Computed values

crystal, space group, system, functional, result
triclinic Er6PtBr10, P-1, -, r2SCAN+rVV10, D_calc 6.47 g/cm^3; decomposition energy ΔEd (compound minus competing phases) -12 meV/atom
cubic Ti3MoN4, I-43m, -, r²SCAN, D_calc 6.36 g/cm^3; decomposition energy ΔEd (compound minus competing phases) 45 meV/atom; crystal binding energy relative to isolated atoms 6.40 eV per atom
monoclinic Tl2Cr3O12, P2_1/c, -, r2SCAN+U, D_calc 4.56 g/cm^3; decomposition energy ΔEd (compound minus competing phases) 19 meV/atom
tetragonal NaSr4Ca10B5N15, P4/m, -, r²SCAN, D_calc 3.17 g/cm^3; decomposition energy ΔEd (compound minus competing phases) 86 meV/atom; crystal binding energy relative to isolated atoms 4.88 eV per atom; density of states at the Fermi level 0.11 per eV per atom
monoclinic Li3Pr4InMo8O32, C2, -, r2SCANh, D_calc 5.36 g/cm^3; decomposition energy ΔEd (compound minus competing phases) 53 meV/atom
Ti9B4C7, R-3m, -, r²SCAN, D_calc 4.80 g/cm^3; decomposition energy ΔEd (compound minus competing phases) 11 meV/atom; crystal binding energy relative to isolated atoms 7.02 eV per atom; density of states at the Fermi level 0.24 per eV per atom
tetragonal Pr2SeS2, I-42d, -, r2SCAN+rVV10, D_calc 5.63 g/cm^3; decomposition energy ΔEd (compound minus competing phases) 40 meV/atom
CuMg2ScSe4, Cm, -, r²SCAN, D_calc 4.35 g/cm^3; decomposition energy ΔEd (compound minus competing phases) 74 meV/atom; crystal binding energy relative to isolated atoms 3.99 eV per atom
Y8P3S4, C2/m, -, r²SCAN, D_calc 4.49 g/cm^3; decomposition energy ΔEd (compound minus competing phases) 17 meV/atom; crystal binding energy relative to isolated atoms 5.67 eV per atom; density of states at the Fermi level 0.36 per eV per atom
hexagonal Sc3Hf2Sn3, P6_3/mcm, -, r²SCAN, D_calc 7.70 g/cm^3; decomposition energy ΔEd (compound minus competing phases) 15 meV/atom; crystal binding energy relative to isolated atoms 4.93 eV per atom; density of states at the Fermi level 0.76 per eV per atom
Rb2BeSiTe2Se2, C2/c, -, r2SCAN+rVV10, D_calc 4.18 g/cm^3; decomposition energy ΔEd (compound minus competing phases) 10 meV/atom; crystal binding energy relative to isolated atoms 3.51 eV per atom
triclinic GaAsO3, P-1, -, r2SCAN+rVV10, D_calc 4.25 g/cm^3; decomposition energy ΔEd (compound minus competing phases) 78 meV/atom; crystal binding energy relative to isolated atoms 4.57 eV per atom
tetragonal HgAl9, P4/nmm, spin polarisation off, r²SCAN, D_calc 4.33 g/cm^3; crystal binding energy relative to isolated atoms 3.24 eV per atom; density of states at the Fermi level 0.377 per eV per atom
orthorhombic Ag2AuGe, Pmmn, -, r²SCAN, D_calc 11.53 g/cm^3; decomposition energy ΔEd (compound minus competing phases) 141 meV/atom; crystal binding energy relative to isolated atoms 3.17 eV per atom; density of states at the Fermi level 0.28 per eV per atom
hexagonal RaO, P6_3/mmc, -, r²SCAN, D_calc 7.33 g/cm^3; decomposition energy ΔEd (compound minus competing phases) 39 meV/atom; crystal binding energy relative to isolated atoms 4.64 eV per atom
IrPt5ZnAl, P4/mmm, -, r²SCAN, D_calc 17.88 g/cm^3; crystal binding energy relative to isolated atoms 5.56 eV per atom; density of states at the Fermi level 0.54 per eV per atom